Calculated properties

1. Mn₂IrSn in F4̄3m, cubic: DFT-PBEsol (remark: not the ground state) highest spin moment of any atom 3.159 μB
2. Na₂Rh in Fm3̄m, cubic: optPBE-vdW highest spin moment of any atom 0.770 μB
3. SrMoF₆ in C2/m, monoclinic, +1.5% (100) biaxial strain: HSE03 highest spin moment of any atom 1.253 μB
4. Ti₄S₃O₃ in C2, monoclinic: hybrid DFT (HSE06) highest spin moment of any atom 0.784 μB
5. OsAlCl6 in R-3m, on the lattice of OsTlCl6: MVS highest spin moment of any atom 2.081 μB
6. TiVS₄ in P2/m, monoclinic: HISS highest spin moment of any atom 1.071 μB
7. AgCo2BO4 in I-42m: DFT (r2SCAN) (remark: not the ground state) highest spin moment of any atom 2.531 μB
8. In₂MnZnF₆ in Fm3̄m, cubic, -1% (110) biaxial strain: hybrid DFT (HSE06) highest spin moment of any atom 4.466 μB, E(ε) − E(0) 0.964 meV per atom, average in-plane normal stress (+ tensile, − compressive) -1.051 GPa